Simulation summary

Crystal  Symmetry  Theory  Remark  Elastic tensor component C11 [GPa]  Elastic tensor component C12 [GPa]  Elastic tensor component C13 [GPa]  Elastic tensor component C33 [GPa]  Elastic tensor component C44 [GPa]  Elastic tensor component C66 [GPa]
hexagonal W5B21  P63/m  r2SCAN+D4  in the model cell's axes, which needn't be the real crystal's  650  111  149  567  277  270
orthorhombic magnesium indium sulfide (MgIn2S4)  Imma  MS2  in the model cell's axes, which needn't be the real crystal's  126  38.0  64.5  95.1  41.0  15.5